Computed values

formula & space group & system & theory & remark & result \\
\hline
8-formula-unit BaTiO$_{3}$ perovskite supercell with 1 Zr substituted for Ti & - & stress-free, space group R3m, pseudocubic axes a ≤ b ≤ c & r2SCAN+rVV10 & not checked against measurements & a-axis length 4.033 angstrom; b lattice parameter 4.033 angstrom; c-axis length 4.033 angstrom; V/f.u. 65.59 Å3; average bond angle at anions shared by neighboring octahedra 172.6 °; maximum lattice angle deviation from 90° 0.1 ° \\
zinc-blende AlP & - & point defect $\mathrm{Mo_{i}}$ & DFT (r2SCAN) & - & net atomic charge of Mo from Bader analysis, defect charge state +3 0.68 e; net atomic charge of Mo from Bader analysis, defect charge state +2 0.36 e; net atomic charge of Mo from Bader analysis, defect charge state +1 0.03 e; net atomic charge of Mo from Bader analysis, defect charge state 0 -0.29 e \\
gaseous TiCl4(PH3) & - & name: tetrachloro(phosphine)titanium & ωB97X-D3(BJ) & - & shortest Ti–Cl bond length (central atom to ligand) 2.190 angstrom; maximum Ti–Cl distance (central atom to ligand) 2.202 angstrom; distance between the titanium and phosphorus atoms 2.623 angstrom; Cl-Ti-Cl bond angle (min.) 99 °; maximum Cl–Ti–Cl valence angle 118 °; smallest ∠(Cl–Ti–P) 81 ° \\
hcp Ru Σ7 (0001) twist grain boundary containing N & - & one solute atom per 1.33 nm² & DFT-PBEsol & the same calculation in r2SCAN missed its lab check & impurity segregation energy at the preferred site with respect to an interstitial position in bulk Ru (negative = exothermic) -1.51 eV \\
180°-twisted (antiparallel) PtSe$_{2}$ bilayer whose stacking slides from AbC AcB to AbC BaC & - & under a vertical pressure of 4 GPa, sites lettered from the bottom, anions in capitals & r2SCAN+rVV10 & this method missed its lab check & shear soliton width (Frenkel-Kontorova model) 2.01 nm \\
pair of neutral Sb and Re atoms in vacuum & - & lowest electronic state found, head-on collision, by centre-of-mass energy & scalar-relativistic MP2 & not checked against measurements; lacks spin-orbit coupling, which matters here & r$_{min}$(E = 1 eV) 2.000 angstrom; r$_{min}$(E = 3 eV) 1.911 angstrom; r$_{min}$(E = 10 eV) 1.745 angstrom; r$_{min}$(E = 30 eV) 1.536 angstrom; r$_{min}$(E = 100 eV) 1.250 angstrom \\
paratellurite (TeO$_{2}$) & - & point defect $\mathrm{Ga_{Te}}$, with chemical potentials relative to the elements of 0 eV for Ga and 0 eV for Te & r2SCAN with HSE06 band edges & a lower state may be missing; not checked against measurements & charge-state -2 formation energy (E$_{F}$ at the VB maximum) 4.62 eV; charge-state -3 formation energy (E$_{F}$ at the VB maximum) 8.14 eV \\
OH-terminated α-Al$_{2}$O$_{3}$(0001) with a bridging-OH coverage of 15.3 per nm² & - & reaction O-H* + SiH(NMe2)3 → O-SiH(NMe2)2* + HNMe2 (first ligand exchange), 1.37 nm² cell & RPBE//r2SCAN+rVV10 & not checked against measurements & net reaction energy including product desorption, from separated reactants to separated products 0.29 eV; reaction energy excluding product desorption (separated reactants to adsorbed products) 0.73 eV; E$_{des}$ (product) -0.45 eV \\
interstitial-type O defect near the boundary of non-crystalline Al$_{2}$O$_{3}$ on non-crystalline InGa$_{3}$Zn$_{2}$O$_{8}$ & - & 1.6 Å into the amorphous InGa3Zn2O8 from interface 2, bonded to 1 O at charge +2, bonded to 2 Ga + 1 Zn at charge -2 & TASK & one site in one model; the glass itself may hold the carrier; includes a wider rearrangement of the stack; not converged with the cell's size; the same calculation in HSE06 missed its lab check & defect level (+2/+1) above E$_{V}$ of a-InGa$_{3}$Zn$_{2}$O$_{8}$ 0.36 eV \\
Ge–H bond cleavage in GeH$_{3}$-H by HF in aqueous solution & - & 3 further explicit waters, etchant at 1 mol/L, direct path with no adduct & r2SCAN-D4/SMD//B3LYP-D4 & this method missed its lab check & ΔG(separated reactants → reactant complex) at 25 °C 24.7 kJ mol⁻¹; ΔG(separated reactants → TS) at 25 °C for Ge–H rupture accompanied by Ge–F formation and 4 H transfers 125.4 kJ mol⁻¹; relative Gibbs energy of the post-reaction complex (25 °C, separated reactants as zero) 20.2 kJ mol⁻¹ \\
antipolar orthorhombic (Pbca) ZrO2 with Ca on 3.12% of the cation sites and compensating vacancies on 1.56% of the O sites & - & clamped to the polar phase's (111) plane at +2% biaxial strain, in its own lowest orientation, one quasi-random Zr31CaO63 cell & DFT (LDA) & not checked against measurements & shortest lattice parameter of the pseudocubic cell 5.047 angstrom; intermediate edge length of the pseudocubic cell 5.085 angstrom; longest pseudocubic axis 5.260 angstrom \\
NiSi & Pnma & (101) surface, outer planes as cut: Si/Ni/Ni/Ni2 at depths of 0.0/0.1/0.2/1.6 Å, axes: 5.2 × 3.4 × 5.6 Å & r2SCAN+rVV10//rev-vdW-DF2 & not checked against measurements & specific surface energy (at mid-range chemical potentials) 2.67 J/m^2 \\
defect complex of an oxygen vacancy and an added hydrogen atom near the a-HfO$_{2}$/a-SiO$_{2}$ heterointerface & - & 0.3 Å into the amorphous HfO2 from interface 1 & hybrid DFT (HSE06) & one site in one model; its depth differs with its charge; not checked against measurements & E$_{B}$, positive when bound, relative to interstitial H 4.0 Å deep in amorphous SiO$_{2}$, E$_{F}$ = E$_{CBM}$ of amorphous HfO$_{2}$ 1.34 eV \\
the reaction acac* + N2H4* → Hacac* + NH2NH* on Rh(211) & - & Hacac: acetylacetone (enol), acac: acetylacetonate & optB88-vdW//rev-vdW-DF2 & not checked against measurements & Δ$_{r}$E for separately adsorbed species -0.06 eV \\
TaC & #225 & point defect $\mathrm{Ag_{C}}$ & PBEsol on r2SCAN geometries & not checked against measurements & dissolution energy of Ag with bulk Ag and diamond as reference states 5.74 eV \\
AlN(10-10), with one F on each top Al and one H on each top N & - & recoil ejection of NH from the surface, kick along the outward normal to the group NH as a whole, which has 3 N-Al bonds to the surface and whose N lies 1.60 Å below the highest atom, 0.93 nm² cell at 0 K & RPBE on r2SCAN geometries & not checked against measurements & unrelaxed removal energy of neutral NH (all atoms fixed) 7.24 eV \\
bare non-crystalline InGaZnO$_{4}$ & - & surface Ga atom (bonded to 3 O, and to N of the adsorbate; 1.8 Å below the adsorbate-free surface's top heavy atom) beside reacted Ta(NMe2)5 (split into C8H24N4Ta (on Ga and O) and C2H6N (on Ga)), coverage 0.86 per nm² & PBEsol ΔSCF on r2SCAN+rVV10 geometries & its lab check passed, but had no case like this; one small patch, and a learned potential made the glass; its calibration, in a metal, may not carry over; other products may be lower & Ga 2p3/2 core-electron binding energy (CEBE) from the adsorbate-free substrate's vacuum level on a scale anchored to one measured line 1122.48 eV \\
an O vacancy near the interface of amorphous Al2O3 on amorphous SiO2 & - & 0.9 Å into the amorphous SiO2 from interface 1, total charge 0, reaction: Si-Si + H2 → Si-H + H-Si & r2SCAN + harmonic transition-state theory & one path at one site in one model; only H's modes are counted; no tunnelling; not checked against measurements & k$_{f}$,H/k$_{f}$,D at 125 °C 1.5; k$_{f}$,H/k$_{f}$,D at 400 °C 1.8; reverse H/D kinetic isotope effect at 125 °C 2.6; reverse H/D kinetic isotope effect at 400 °C 1.9 \\
fluorine-terminated m-HfO$_{2}$($\bar{1}$11) with a F surface density of 18.3 nm⁻² & - & etch step *HfF5 + *O + HF(g) + HF(g) → *HfF5-F + *O-H + HF(g) (HF splitting its H-F bond over HfF5 and O, with a second HF as the proton's relay), 1.31 nm² cell & HSE06-D3(BJ)//r2SCAN+rVV10 & not checked against measurements; the surface is metastable, as it has a lower form & total adsorption energy of both molecules before reaction, negative if bound -1.39 eV \\
the reaction MoO2Cl* → MoOCl* + O* on Mo(321) & - & - & harmonic transition-state theory on rev-vdW-DF2 & this method missed its lab check on barriers & log10 of the rate constant of the forward reaction in s⁻¹ at 200 °C 8.0; log10 of the rate constant of the forward reaction in s⁻¹ at 300 °C 8.8; log10 of the rate constant of the forward reaction in s⁻¹ at 400 °C 9.4; log10(k$_{rev}$/s⁻¹) at 300 °C, per site at unit coverages 5.3 \\
gaseous AsMe⁺ & - & doublet, cation of: methylarsenic & ωB97X-D3(BJ) & - & Hirshfeld charge of the arsenic atom 0.79 e; Hirshfeld charge of the methyl ligand 0.21 e; net Hirshfeld spin population at the As site 0.91; CH3 spin population (Hirshfeld) 0.09 \\
gaseous InH(NH2)2 & - & name: diamidohydridoindium & ωB97M-V//ωB97X-D3(BJ) & - & indium 5p content of the orbital containing the added electron in the relaxed negative ion 44 %; indium 5s content of the orbital containing the added electron in the relaxed negative ion 22 %; nitrogen 2p content of the orbital containing the added electron in the relaxed negative ion 18 %; hydrogen 1s content of the orbital containing the added electron in the relaxed negative ion 7 %; share of the attached electron's orbital in the relaxed anion not accounted for by the isolated atoms' occupied shells 9 %; RMS radius of the excess-electron orbital in the relaxed anion 2.3 angstrom \\
(111) face of bare gold & - & ordered monolayer of the phosphonic acid C4H11O3P (R-PO(OH)2 → RPO3H* + ½ H2, R = butyl), 3.92 molecules per nm², 2 per cell & optB88-vdW on rev-vdW-DF2 geometries & this kind of calculation missed its lab check; such changes were mostly too negative; noisy by about 0.05 eV; without the herringbone reconstruction & ΔΦ -1.04 eV \\
wurtzite AlN with Zn on 16.7% of the cation sites and Si on 16.7% of the cation sites & - & (0001) film at +1% biaxial strain, one quasi-random Al32Zn8Si8N48 cell, single domain & DFT-PBEsol & not checked against measurements & piezoelectric stress coefficient e$_{33}$ 1.45 C/m²; piezoelectric stress coefficient e$_{31}$ -0.49 C/m²; piezoelectric stress coefficient e$_{15}$ -0.27 C/m²; effective thin-film piezoelectric coefficient e$_{31}$,f -0.93 C/m² \\